Computed values

Formula, Case, Theory, Remark, ¹⁷O quadrupole coupling C_Q (eQV_zz/h) [MHz]
low-density amorphous structure of InGaZnO4 at 5.53 grams per cubic centimetre, "O atom (bonded to 2 In and 1 Ga at 1.85 to 2.19 Å), no defects, quench #6", HSE06 on r²SCAN geometries, such values missed their lab check; a learned potential made the glass, 4.41